The (110) surface plane of InPSr [#129] (9.1 Å thin film) was studied in vdW-DF-C09, where its calculated band gap equals 0.00 eV. La2YLuO4Te2 [Amm2] was studied in B3PW91, where its calculated band gap equals 2.60 eV.